DFT results

tetragonal La5Ag4Sn in P4/mmm, no. 123, +3.38% shear strain between [110] and [001]
functional: HSE06
density of states within about 0.2 eV of the Fermi energy: 0.749 states/eV per atom